Simulation summary

formula & space group & theory & volume [Å³/atom] \\
\hline
MnP-type ruthenium monophosphide & - & r2SCAN+rVV10 & 13 \\
Al$_{2}$RuSi & P4$_{2}$/mnm, No. 136 & r2SCAN & 17 \\
CaGeP & P4/nmm, No. 129 & r2SCAN & 23 \\
Pd$_{3}$Ni$_{2}$ & R-3m, No. 166 & PBEsol & 13 \\